First-principles data

r²SCAN gives Lu3ScO6 (space group R-3, no. 148) an effective mass of conduction electrons within the a–b plane of 0.53 m0 and an electron effective mass along [001] of 0.46 m0.

r²SCAN predicts that CuAu-I Ga0.5Al0.5As has an effective mass of conduction electrons within the a–b plane of 0.17 m0 and an electron effective mass along [001] of 0.17 m0.

r²SCAN+U+rVV10 gives CsTiCl3 (space group C2/m) an electron effective mass along [010] of 8.3 m0 and an effective electron mass at 2° to the a direction of 15 m0.

r²SCAN+U gives Ba4CaCu2Fe4F28 (space group C2, no. 5) an electron effective mass along [010] of 24 m0.

r²SCAN predicts that CuGaCl4 (space group Pna21) has an electron effective mass along [001] of 0.51 m0, an electron effective mass along [010] of 0.56 m0 and an electron effective mass along the a axis of 0.58 m0.

r²SCAN+rVV10 gives K2PdBi2 (space group Cmcm) an electron effective mass along the a axis of 0.048 m0, an electron effective mass along [001] of 0.77 m0 and an electron effective mass along [010] of 3.5 m0.

r²SCAN+rVV10 predicts that C18H14ClNO4 (space group P-1, no. 2) has a conduction-band effective mass 13° off the bc-plane normal of 42 m0.

r²SCAN+rVV10 predicts that SrCa2Te3 (space group Immm, no. 71) has an electron effective mass along the a axis of 0.36 m0, an electron effective mass along [001] of 0.37 m0 and an electron effective mass along [010] of 0.37 m0.

r²SCAN+rVV10 gives LiAsO2 (space group P21/c, no. 14) an electron effective mass at 2° from [10−1] of 1.2 m0 and an electron effective mass at 11° from [101] of 1.8 m0.

r²SCAN gives Cs4Rb2Zn2O5 (space group Cm, no. 8) an electron effective mass at 11° from [101] of 0.37 m0, an electron effective mass along [010] of 0.40 m0 and an electron effective mass at 9° from [10−1] of 0.52 m0.

r²SCAN+U+rVV10 predicts that CaCoCl4 (space group Cmcm) has an electron effective mass along [010] of 37 m0.

r²SCAN+rVV10 gives HfGeS3 (space group Pnma) an electron effective mass along [010] of 0.23 m0, an electron effective mass along [001] of 3.8 m0 and an electron effective mass along the a axis of 6.0 m0.